Calculated properties

formula & space group & system & theory & remark & ΔEf [eV/atom] \\
\hline
tetragonal ZnGa₂Se₂S₂ & #111 & 2 + 2 superlattice & DFT-LDA & doubtful: it includes the strain energy of another functional's geometry & -0.69 \\
orthorhombic K₂Ga₂O₂TeS & #25 & 1 + 1 superlattice & LAK & doubtful: it includes the strain energy of another functional's geometry & -1.29 \\
trigonal SrCaAg₂P₂ & #164 & - & DFT (PBEsol) & - & -0.78 \\
monoclinic Cs₂LaScCd₂S₆ & #12 & 1 + 1 superlattice & DFT (PBEsol) & - & -1.41 \\